compound & space group & case & method & remark & result & measured \\
\hline
LiLaPbP2 & Pmmm & - & PET-OMat-S (machine-learned potential) & - & shear modulus (Hill average) 18.19 GPa; Young's modulus (Hill average) 49.32 GPa & - \\
PdNiGeSi & Pm, #6 & - & MACE-MPA-0 (machine-learned potential) & - & shear modulus (Hill average) 55.91 GPa; Young's modulus (Hill average) 146.9 GPa & - \\
Fe2Co3Cu3 & P4mm, #99 & - & EAM (force field) & - & shear modulus (Hill average) 47.46 GPa; Young's modulus (Hill average) 127.5 GPa; elastic constant C11 161.2 GPa; elastic constant C12 121.2 GPa; elastic constant C13 124.0 GPa; elastic constant C33 162.6 GPa & - \\
SnTiO3 & Imma, #74 & - & MACE-MPA-0 (machine-learned potential) & - & shear modulus (Hill average) 69.29 GPa; Young's modulus (Hill average) 181.4 GPa; Poisson's ratio (Hill average) 0.309; longitudinal speed of sound in a polycrystal 6.606 km/s; transverse speed of sound in a polycrystal 3.471 km/s; elastic Debye temperature 499.4 K & - \\
zincblende Si0.5Ge0.5 & - & - & GFN1-xTB (tight binding) & - & shear modulus (Hill average) 38.81 GPa; Young's modulus (Hill average) 99.55 GPa; energy relative to the P3m1 structure 1.09 meV/atom & - \\
cubic perovskite cesium tin trichloride & - & - & PBEsol+D3(BJ) & - & shear modulus (Hill average) 11.12 GPa; Young's modulus (Hill average) 29.51 GPa; elastic constant C11 66.30 GPa; elastic constant C12 9.29 GPa; elastic constant C44 5.20 GPa & - \\
ordered Hg0.5Zn0.5S & P3m1, #156 & - & Stillinger-Weber (force field) & - & shear modulus (Hill average) 27.99 GPa; Young's modulus (Hill average) 75.69 GPa; elastic constant C11 129.2 GPa; elastic constant C12 66.70 GPa; elastic constant C13 62.15 GPa; elastic constant C33 127.1 GPa & - \\
bismuth oxyselenide (Bi2O2Se) & I4/mmm, #139 & - & PBEsol & - & shear modulus (Hill average) 34.71 GPa; Young's modulus (Hill average) 91.97 GPa; elastic constant C11 164.3 GPa; elastic constant C12 78.63 GPa; elastic constant C13 47.80 GPa & Young's modulus = 59.9 GPa \\
MoCo2Al & P4/mmm, #123 & cell parameters taken from TiCo2Al & PBEsol & doubtful & shear modulus (Hill average) 69.10 GPa; Young's modulus (Hill average) 189.4 GPa; elastic constant C33 234.0 GPa; Poisson's ratio (Hill average) 0.371; longitudinal speed of sound in a polycrystal 6.340 km/s; transverse speed of sound in a polycrystal 2.875 km/s & - \\
BiSbSe2Te & R3m & - & LDA & - & shear modulus (Hill average) 28.43 GPa; Young's modulus (Hill average) 70.96 GPa; elastic constant C11 93.17 GPa; elastic constant C12 27.69 GPa; elastic constant C13 31.90 GPa & - \\
ordered InSb0.25As0.75 & P-43m, #215 & - & LDA & - & shear modulus (Hill average) 25.24 GPa; Young's modulus (Hill average) 65.81 GPa; elastic constant C11 78.27 GPa; elastic constant C12 44.81 GPa; elastic constant C44 33.24 GPa; Poisson's ratio (Hill average) 0.304 & - \\
Ni2Ge3 & P-3m1, #164 & - & PET-OMat-S (machine-learned potential) & - & shear modulus (Hill average) 15.53 GPa; Young's modulus (Hill average) 44.51 GPa; elastic constant C11 126.9 GPa; elastic constant C12 98.38 GPa; elastic constant C13 98.26 GPa; elastic constant C33 159.4 GPa & - \\
Ga4Al2P5Sb & Pm, #6 & - & PET-MAD-S 1.6 (machine-learned potential) & - & shear modulus (Hill average) 42.95 GPa; Young's modulus (Hill average) 107.4 GPa & - \\
Cs2GeBrI5 & I4mm, #107 & - & LDA & - & shear modulus (Hill average) 7.35 GPa; Young's modulus (Hill average) 19.40 GPa; elastic constant C11 30.98 GPa; elastic constant C12 9.14 GPa; elastic constant C13 14.49 GPa; elastic constant C33 23.84 GPa & - \\
HfFePdSi2 & I-4m2, #119 & - & PET-OMat-S (machine-learned potential) & - & shear modulus (Hill average) 76.78 GPa; Young's modulus (Hill average) 201.1 GPa; elastic constant C11 238.1 GPa; elastic constant C12 154.5 GPa; elastic constant C13 121.7 GPa; elastic constant C33 318.9 GPa & - \\
Mg3PAs & Cmme, #67 & - & MACE-MPA-0 (machine-learned potential) & - & shear modulus (Hill average) 27.16 GPa; Young's modulus (Hill average) 69.60 GPa; Poisson's ratio (Hill average) 0.281; longitudinal speed of sound in a polycrystal 5.865 km/s; transverse speed of sound in a polycrystal 3.236 km/s; elastic Debye temperature 378.1 K & - \\